DFT results

Formula  System  Method  Remark  Result
a-SiO2 with OH coverage of 4.1 nm⁻²  surface O atom (bonded to Si, and to Si of the adsorbate; 0.3 Å below the adsorbate-free surface's top heavy atom; one of 2 alike) beside the adsorbed product of the step O-H* + O-SiI3* → (O)2SiI2* + HI (earlier: SiI4 binds at O-H and loses I as HI), coverage = 0.69/nm2  HSE06 ΔSCF on r2SCAN+rVV10 geometries  its lab check passed, but had no case like this; one small patch, and a learned potential made the glass; the surface is metastable, as it has a lower form; the product may have lower forms  O 1s binding energy (referenced to the vacuum level of the adsorbate-free surface, calibrated to one measured line) 538.25 eV; O 1s CLS relative to the substrate component 0.08 eV
cubic gallium arsenide  complex of an As-on-Ga antisite defect and a Ga vacancy defect, net magnetization 2 μB (q = +1), 1 μB (q = 0)  r2SCAN + one-dimensional multiphonon theory with HSE06 coupling  the same atoms are lower as another defect; the spin is unsure; depends on the cell's size; such values missed their lab check badly, and real capture can be far faster  direct nonradiative multiphonon hole capture cross section at T = 300 K, initial charge state 0 1.1e-14 cm²